Computed values

gaseous Co(CF3)(CO)3, name: tricarbonyl(trifluoromethyl)cobalt | ωB97M-V//ωB97X-D3(BJ) | Co 3d share of the extra electron's orbital in the relaxed anion: 70 % | C 2p share of the extra electron's orbital in the relaxed anion: 15 % | O 2p share of the extra electron's orbital in the relaxed anion: 7 % | C 2s share of the extra electron's orbital in the relaxed anion: 4 % | root-mean-square radius of the extra electron's orbital in the relaxed anion: 1.4 Å